First-principles data

The etch step (*O)2Si(OH)2 + H2O(g) + H2O(g) → (*O)Si(OH)3 + *OH + H2O(g) (H2O breaking the Si-O back bond, with a second H2O as the proton's relay) on OH-terminated a-SiO₂, 4.1 OH/nm² (initial first coordination shell of one Si: four O neighbors at 1.60, 1.63, 1.64, 1.64 Å, in-plane cell area 1.45 nm²) was studied in transition-state theory on ωB97M-V//r2SCAN+rVV10 with a CCSD(T) cluster correction (remark: r2SCAN+rVV10 missed its lab check on barriers; a higher saddle may lie on the way; one patch of a glass that a learned potential made; one site of one small amorphous model; the surface is metastable, as it has a lower form), where its log10 of the rate constant of crossing the barrier in s⁻¹ (from the adsorbed state, 25 °C) equals -11.7, its log10 of the rate constant of crossing the barrier in s⁻¹ (from the adsorbed state, 250 °C) equals -2.6 and its log10 of the rate constant of crossing the barrier in s⁻¹ (from the adsorbed state, 600 °C) equals 2.2. Within transition-state theory on RPBE//r2SCAN+rVV10, the reaction C2H5* → H* + C2H4(g) (β-hydride elimination; the group's β H atom goes to the Si atom that bore the alkyl) at two neighbouring atoms of a step's edge (Si-C2H5 and Si-H) on H-covered 4H-SiC(0001̄) with bilayer steps, apart from the reacting sites (2.62 nm² supercell) (remark: not checked against measurements) is found to have a log10 of the rate constant of crossing the barrier in s⁻¹ (1100 °C) of 2.4, a log10 of the rate constant of crossing the barrier in s⁻¹ (1350 °C) of 4.2 and a log10 of the rate constant of crossing the barrier in s⁻¹ (1600 °C) of 5.4. Within transition-state theory on HSE06-D3(BJ)//r2SCAN+rVV10, the reaction SnH4(g) → SnH3* + H* (dissociative adsorption; SnH3 goes to the Si adatom and H to the Si rest atom) at an adatom and the nearest rest atom (bare Si and bare Si) on clean Si(111)-2x2, adatom model (1.54 nm² supercell) (remark: r2SCAN+rVV10 missed its lab check on barriers; a barrierless path may exist; a lower path may exist) is found to have a log10 of the rate constant of crossing the barrier in s⁻¹ (from the adsorbed state, 800 °C) of 11.0 and a log10 of the rate constant of crossing the barrier in s⁻¹ (from the adsorbed state, 1000 °C) of 11.0. Within transition-state theory on ωB97M-V//r2SCAN+rVV10, the reaction Si-H* + Hf(NEtMe)4 → Si-Hf(NEtMe)3* + HNEtMe (ligand exchange on a hydrogen-ended surface) on Si₀.₅Ge₀.₅(100)-(2×1) slab whose dimer atoms each carry one H (1.22 nm² supercell) (remark: not checked against measurements; a lower path may exist; one random arrangement of the alloy; the products lie above the transition state) is found to have a log10 of the rate constant of crossing the barrier in s⁻¹ (from the adsorbed state, 100 °C) of 1.6, a log10 of the rate constant of crossing the barrier in s⁻¹ (from the adsorbed state, 200 °C) of 3.9, a log10 of the rate constant of crossing the barrier in s⁻¹ (from the adsorbed state, 300 °C) of 5.4 and a log10 of the rate constant of crossing the barrier in s⁻¹ (from the adsorbed state, 400 °C) of 6.5. Within transition-state theory on rev-vdW-DF2//r2SCAN+rVV10, the etch step (*Ge)2(*GeH)GeF + HF(g) + HF(g) → (*Ge)2GeF2 + *GeH2 + HF(g) (HF breaking the Ge-Ge dimer bond, with a second HF as the proton's relay) on Ge(100)-(2×1), with one H on each dimer atom (1.28 nm² cell) (remark: r2SCAN+rVV10 missed its lab check on barriers; a higher saddle may lie on the way) is found to have a log10 of the rate constant of crossing the barrier in s⁻¹ (from the adsorbed state, 25 °C) of -11.2, a log10 of the rate constant of crossing the barrier in s⁻¹ (from the adsorbed state, 250 °C) of -1.1 and a log10 of the rate constant of crossing the barrier in s⁻¹ (from the adsorbed state, 600 °C) of 4.3.